{"compound": "Heusler HfPd2Sn", "method": "r²SCAN+D3(BJ)+SOC", "volume per atom [A^3/atom]": 17.4}
{"compound": "SrCuLaSe3", "space_group": "P21/m", "method": "DFT-r2SCAN", "remark": "doubtful", "harmonic average of the effective mass of holes over crystal directions [m₀]": 1.194}
{"compound": "Pt2ZnAl", "space_group": "P4/mmm", "method": "optB88-vdW", "formation energy from the elements [eV atom⁻¹]": -0.75}
{"compound": "RhCoAl2", "space_group": "Fm-3m", "method": "DFT-PBEsol", "elastic constant C44 [GPa]": 128.3, "Poisson's ratio from the Hill-averaged bulk and shear moduli": 0.286, "longitudinal wave velocity of the polycrystalline aggregate [km s⁻¹]": 6.793, "transverse sound velocity v_t of the polycrystalline aggregate [km s⁻¹]": 3.719, "θ_D from the mean sound velocity [K]": 535.4}